| formula | system | theory | remark | base-10 logarithm of the uptake rate on Cu(111) relative to SiO2 at 150 °C | base-10 logarithm of the uptake rate on Cu(111) relative to SiO2 at 250 °C |
|---|---|---|---|---|---|
| bare Cu(111) versus amorphous SiO2 with 4.1 OH per nm² | initial uptake of bis(tert-butylimido)bis(dimethylamido)molybdenum with no inhibitor, precursor at 10 Pa | transition-state theory on r2SCAN+rVV10 (no better than guessing on published processes) | this method missed its lab check on sticking probabilities; first steps on ideal surfaces, not a film's selectivity; one patch of a glass that a learned potential made; the slab has a lower form; this approach missed its lab check on selectivity; uptake on SiO2 may be too high | 0.0 | 0.0 |